crystal, space group, method, mean density of states in a window of roughly ±0.2 eV centred on EF [states/eV per atom]
HfW2N3, P-3m1, revPBE, 0.413
CaAuBi, "F-43m, #216", r2SCAN, 0.100